HSE06 on r2SCAN geometries run on a-In–Ga–Zn–O with cation ratio In:Ga:Zn = 2:1:1, O atom (bonded to 2 In and 2 Ga; 3.11 Å from the defect) at an O vacancy (charge +2; the missing O was bonded to 2 In, 1 Ga and 1 Zn; nearest metals In at 2.1 Å, Ga at 2.4 Å, In at 2.7 Å, Zn at 2.7 Å and In at 3.5 Å) (remark: such values missed their lab check; a learned potential made the glass) finished: ¹⁷O QCC (C_Q) = 3.43 MHz
HSE06 on r2SCAN geometries run on a-In–Ga–Zn–O with cation ratio In:Ga:Zn = 1:1:2, O atom (bonded to 2 In and 2 Zn at 2.01 to 2.21 Å), defect-free, melt-quenched sample 8 (remark: such values missed their lab check; a learned potential made the glass) finished: ¹⁷O QCC (C_Q) = 3.57 MHz